| formula | symmetry | case | theory | remark | formation enthalpy [eV] |
|---|---|---|---|---|---|
| orthorhombic NaInOS | No. 25 | neutral O vacancy (V_O), supercell size: 32 atoms, reference: pure elements | DFT-PBE | - | 3.38 |
| AlGaN2 | P-4m2 | neutral Al vacancy, 32-atom cell, from the pure elements | DFT-PBE | doubtful: it includes the strain energy of another functional's geometry | 8.35 |
| trigonal GaAl2As3 | No. 156 | neutral interstitial Ga (Ga_i), supercell size: 24 atoms, reference: pure elements | DFT (LDA) | doubtful | 2.66 |
| Ti5Ge3 | P63/mcm | neutral Ge vacancy, 32-atom cell, Ge-rich | DFT-PBEsol | - | 4.19 |
| AlN | - | neutral N vacancy (V_N), Al-rich case, periodic cell with 36 atoms | DFT (LDA) | doubtful: it includes the strain energy of another functional's geometry | 3.30 |
| hexagonal NbW2MoS8 | No. 187 | neutral interstitial W (W_i), supercell size: 36 atoms, reference: pure elements | optB86b-vdW | doubtful: it includes the strain energy of another functional's geometry | 3.20 |
| trigonal ordered Sn0.5Ge0.5 | No. 164 | neutral Sn vacancy (V_Sn) (next to 4 Ge), Ge-rich case, periodic cell with 32 atoms | SCAN | doubtful: it includes the strain energy of another functional's geometry | 2.71 |
| MgCaZnO3 | P3m1 | neutral O vacancy (next to 3 Mg and 1 Zn), 24-atom cell, from the pure elements | DFT (r2SCAN) | doubtful: it includes the strain energy of another functional's geometry | 5.68 |
| Ti2S3Se | P3m1 | neutral Se vacancy, 24-atom cell, from the pure elements | PET-OMat-S (machine-learned potential) | doubtful: it includes the strain energy of another functional's geometry | 0.79 |
| SnSiO4 | P2 | neutral O vacancy (site 1 of 6), 36-atom cell, from the pure elements | DFT (LDA) | doubtful: it includes the strain energy of another functional's geometry | 4.18 |
| monoclinic ordered In0.5Ga0.25Al0.25N | No. 6 | neutral In antisite on the Ga site (In_Ga), supercell size: 32 atoms, reference: pure elements | MACE-MPA-0 (machine-learned potential) | - | 1.31 |
| monoclinic ordered Cd0.5Zn0.5S0.25Se0.75 | No. 6 | neutral interstitial S (S_i), supercell size: 32 atoms, reference: pure elements | optB88-vdW | doubtful: it includes the strain energy of another functional's geometry | 1.21 |
| SnO2 | I4/m | neutral Li interstitial, 36-atom cell, O-rich | RPBE | doubtful: it includes the strain energy of another functional's geometry | -1.89 |
| rhombohedral TiNbC2 | No. 166 | neutral C vacancy (V_C), supercell size: 28 atoms, reference: pure elements | MACE-MPA-0 (machine-learned potential) | - | 0.32 |
| rhombohedral ordered Sn1.5Ge1.5N4 | No. 166 | neutral Ge antisite on the Sn site (Ge_Sn), supercell size: 28 atoms, reference: pure elements | DFT-PBEsol | - | -0.42 |
| hexagonal ordered Ge1.5Si1.5N4 | No. 174 | neutral Si antisite on the Ge site (Si_Ge), supercell size: 28 atoms, reference: pure elements | WC | doubtful: it includes the strain energy of another functional's geometry | -2.52 |
| tetragonal Na2HgO2 | No. 139 | neutral Na antisite on the Hg site (Na_Hg), supercell size: 25 atoms, reference: pure elements | DFT-PBE | - | 0.89 |
| tetragonal PtBi2 | No. 139 | neutral Pt vacancy (V_Pt), Bi-rich case, periodic cell with 27 atoms | PET-OMat-S (machine-learned potential) | - | -0.07 |
| monoclinic ordered CoGe0.5Si0.5 | No. 4 | neutral Co antisite on the Si site (Co_Si) (next to 7 Co, 5 Ge and 1 Si), supercell size: 32 atoms, reference: pure elements | DFT-PBEsol | - | 2.03 |
| monoclinic ordered Ga0.4Al0.6P0.6As0.4 | No. 8 | neutral As antisite on the Ga site (As_Ga) (next to 2 As and 2 P), supercell size: 30 atoms, reference: pure elements | SevenNet-l3i5 (machine-learned potential) | - | 1.37 |
| rhombohedral As2FeAlO6 | No. 160 | neutral interstitial O (O_i), supercell size: 40 atoms, reference: pure elements | DFT (LDA) | doubtful: it includes the strain energy of another functional's geometry | -0.20 |
| triclinic GeCSi10 | No. 1 | neutral Si vacancy (V_Si) (site 3 of 10), supercell size: 36 atoms, reference: pure elements | AM05 | doubtful: it includes the strain energy of another functional's geometry | 2.79 |
| trigonal ZrReSi | No. 157 | neutral Re vacancy (V_Re), supercell size: 27 atoms, reference: pure elements | DFT (r2SCAN) | - | 2.40 |
| ordered Sc2Se0.5S2.5 | - | neutral S vacancy (V_S) (site 1 of 5) in a sheet, supercell size: 30 atoms, reference: pure elements | DFT-PBE | - | 3.11 |
| tetragonal Ag2Cu2Al | No. 107 | neutral Al antisite on the Cu site (Al_Cu) (13-fold site), supercell size: 25 atoms, reference: pure elements | DFT-PBEsol | - | -0.73 |
| trigonal SnPtSSe3 | No. 156 | neutral Sn antisite on the Se site (Sn_Se) (site 3 of 3), supercell size: 24 atoms, reference: pure elements | PBE+D3(BJ) | - | 0.37 |
| rhombohedral ordered AlIn0.5Ga0.5O3 | No. 146 | neutral In antisite on the Al site (In_Al) (site 1 of 2), supercell size: 40 atoms, reference: pure elements | DFT (r2SCAN) | doubtful | 4.80 |
| MoSTe | - | neutral Te vacancy (V_Te) in a sheet, 36-atom simulation cell, biaxially strained in-plane by +1%, relative to the pure elements | DFT-PBE | doubtful | 1.87 |
| delta′-NbN | No. 194 | neutral H interstitial defect (H_i), N-rich case, periodic cell with 36 atoms | PET-OMAD-S (machine-learned potential) | - | 1.01 |
| monoclinic CoNi3Si4 | No. 6 | neutral Co antisite on the Si site (Co_Si) (site 1 of 4), supercell size: 32 atoms, reference: pure elements | DFT (r2SCAN) | doubtful: it includes the strain energy of another functional's geometry | 2.20 |
| monoclinic SnPtS2Se2 | No. 6 | neutral Pt antisite on the Se site (Pt_Se) (next to 2 Pt and 1 Sn), supercell size: 24 atoms, reference: pure elements | r2SCAN+rVV10 | - | 1.53 |
| orthorhombic ordered Ta0.75Nb0.25C | No. 65 | neutral C vacancy (V_C) (next to 1 Nb and 5 Ta), supercell size: 32 atoms, reference: pure elements | DFT-PBE | - | 0.47 |